{"formula": "Al12Sr", "sg": "I4/mmm", "case": "neutral Al vacancy (VAl) (site 3 of 3), supercell size: 52 atoms, chemical potential limit: Al-rich", "xc": "HSE06", "remark": "doubtful: it includes the strain energy of another functional's geometry", "E_f [eV]": 0.45}
{"formula": "B6P5As", "sg": "Cm", "case": "neutral As interstitial, 24-atom cell, from the pure elements", "xc": "PBEsol", "E_f [eV]": 8.29}
{"formula": "BeZnSe2", "sg": "Cm", "case": "neutral Be vacancy (site 2 of 2), 32-atom cell, from the pure elements", "xc": "SevenNet-l3i5+D3(BJ) (machine-learned potential)", "E_f [eV]": 3.06}
{"formula": "Sn4CuAg3La2", "sg": "P-4m2", "case": "neutral antisite Sn on the Ag sublattice (SnAg) (4-fold site), 30-site supercell, all Δμ = 0 relative to the elemental phases", "xc": "r2SCAN", "remark": "doubtful", "E_f [eV]": 0.76}
{"formula": "InAgPd2Sc4", "sg": "R-3m", "case": "neutral Sc vacancy (VSc) (8-fold site), 32-site supercell, all Δμ = 0 relative to the elemental phases", "xc": "r2SCAN", "E_f [eV]": 1.91}
{"formula": "ZrYAs", "sg": "I4/mmm", "case": "neutral antisite As on the Y sublattice (AsY), 30-site supercell, all Δμ = 0 relative to the elemental phases", "xc": "PET-MAD-S 1.6 (machine-learned potential)", "E_f [eV]": 2.17}
{"formula": "SrCaNiZn", "sg": "R3m", "case": "neutral Zn-on-Ni antisite, 28-atom cell, from the pure elements", "xc": "vdW-DF2", "remark": "doubtful: it includes the strain energy of another functional's geometry", "E_f [eV]": 0.52}
{"formula": "In8P3As2Sb3", "sg": "Cm", "case": "neutral In vacancy (site 8 of 8), 48-atom cell, from the pure elements", "xc": "MACE-MPA-0 (machine-learned potential)", "E_f [eV]": 2.65}
{"formula": "ZnAgHf", "sg": "I4mm", "case": "neutral Zn vacancy (VZn), 27-site supercell, all Δμ = 0 relative to the elemental phases", "xc": "PBEsol", "E_f [eV]": 1.71}
{"formula": "Sn4Pb2S3Se3", "sg": "P3m1", "case": "neutral S vacancy (VS) (site 2 of 3), 36-site supercell, all Δμ = 0 relative to the elemental phases", "xc": "PBEsol", "E_f [eV]": 2.05}
{"formula": "Al4ZnAg3Ba2", "sg": "P-4m2", "case": "neutral Al vacancy (VAl) (site 1 of 3), 30-site supercell, all Δμ = 0 relative to the elemental phases", "xc": "PBEsol", "E_f [eV]": 1.04}
{"formula": "Cu6Pt5", "sg": "P1", "case": "neutral antisite Cu on the Pt sublattice (CuPt) (site 4 of 5), supercell size: 33 atoms, chemical potential limit: Pt-rich", "xc": "PET-OMAD-S (machine-learned potential)", "E_f [eV]": 0.25}
{"formula": "Au5Ba4Ge3", "sg": "Cm", "case": "neutral Au vacancy (VAu) (next to 3 Ge), 36-site supercell, all Δμ = 0 relative to the elemental phases", "xc": "WC", "remark": "doubtful: it includes the strain energy of another functional's geometry", "E_f [eV]": 1.70}
{"formula": "Ga2ZnLa2", "sg": "C2/m", "case": "neutral Ga vacancy (VGa) (9-fold site), 30-site supercell, all Δμ = 0 relative to the elemental phases", "xc": "HSE06", "remark": "doubtful: it includes the strain energy of another functional's geometry", "E_f [eV]": 2.21}
{"formula": "Sc2SbTe", "sg": "R-3m", "case": "neutral antisite Te on the Sc sublattice (TeSc), 28-site supercell, all Δμ = 0 relative to the elemental phases", "xc": "r2SCAN", "E_f [eV]": 3.25}
{"formula": "MgCaP", "sg": "I4/mmm", "case": "neutral P vacancy (VP), 30-site supercell, all Δμ = 0 relative to the elemental phases", "xc": "r2SCAN+D4", "E_f [eV]": 3.93}
{"formula": "AlCoGd3S7", "sg": "P6_3", "case": "neutral S vacancy (VS) (site 3 of 3), 24-site supercell, all Δμ = 0 relative to the elemental phases", "xc": "r2SCAN", "remark": "doubtful: it includes the strain energy of another functional's geometry", "E_f [eV]": 2.78}
{"formula": "CaPt2In7", "sg": "I4/mmm", "case": "neutral In vacancy (5-fold site), 30-atom cell, from the pure elements", "xc": "PBEsol", "E_f [eV]": 1.33}
{"formula": "Ga3NiY3Si2", "sg": "P31m", "case": "neutral antisite Si on the Ga sublattice (SiGa), 27-site supercell, all Δμ = 0 relative to the elemental phases", "xc": "r2SCAN+rVV10", "E_f [eV]": 0.39}
{"formula": "Al8Cu3Ni3Ir2", "sg": "P4mm", "case": "neutral Cu vacancy (VCu) (next to 8 Al, 5 Cu and 1 Ni), 32-site supercell, all Δμ = 0 relative to the elemental phases", "xc": "SCAN+rVV10", "remark": "doubtful: it includes the strain energy of another functional's geometry", "E_f [eV]": 1.06}
{"formula": "In2Ga3AlAs6", "sg": "Pmm2", "case": "neutral In-on-Ga antisite (site 2 of 2), 48-atom cell, from the pure elements", "xc": "HSE06", "E_f [eV]": 0.26}
{"formula": "SnHf4S7Se3", "sg": "P3m1", "case": "neutral Hf vacancy (VHf) (site 4 of 4), 45-site supercell, all Δμ = 0 relative to the elemental phases", "xc": "rVV10", "E_f [eV]": 6.95}
{"formula": "TaZr2S6", "case": "neutral Zr vacancy (VZr) in a sheet, 27-site supercell, all Δμ = 0 relative to the elemental phases", "xc": "PET-MAD-S 1.6 (machine-learned potential)", "E_f [eV]": 6.61}
{"formula": "Al9Cu2Pt4", "sg": "P3m1", "case": "neutral Pt vacancy (VPt) (site 3 of 4), 45-site supercell, all Δμ = 0 relative to the elemental phases", "xc": "r2SCAN+D3(BJ)-ATM+SOC", "remark": "doubtful: it includes the strain energy of another functional's geometry", "E_f [eV]": 3.43}